DFT results

* amorphous HfO2 with 6.7 OH per nm², reaction O-H* + HfCl4 → O-HfCl3* + HCl at a full inhibitor layer of FC6H4NH2 (bound by FC6H4NH2 + OH* → C6H5NF* + H2O; 3.3 per nm²), less one molecule per cell,, 1.19 nm² cell, gas at 10 Pa: transition-state theory on HSE06-D3(BJ)//r²SCAN+rVV10 (remark: not checked against measurements; one patch of a glass that a learned potential made; with estimated vibrations) log10(net TOF / s⁻¹) at 150 °C, without competing reactions -8.2, log10(net TOF / s⁻¹) at 250 °C, without competing reactions -4.2, log10(net TOF / s⁻¹) at 350 °C, without competing reactions -1.4
* clean (100) surface of TiN, reaction Ru(acac)2(CO)2 → C12H13O6Ru* + H* (by C-H scission, with the H going to the surface's N; Ru(acac)2(CO)2 = bis(acetylacetonato)dicarbonylruthenium) at a full inhibitor layer of bis(dimethylamino)dimethylsilane (bound by SiMe2(NMe2)2 → SiC4H12N* + C2H6N*; 1.1 per nm²), less one molecule per cell,, 1.78 nm² supercell: r²SCAN+rVV10 (remark: not checked against measurements) energy of the transition state with respect to the separated reactants -3.12 eV, Ea from the adsorbed state 1.15 eV, ΔETS = ETS(with inhibitor) − ETS(without inhibitor), best site on each surface -0.87 eV, reaction energy from the separated reactants to the adsorbed products -3.33 eV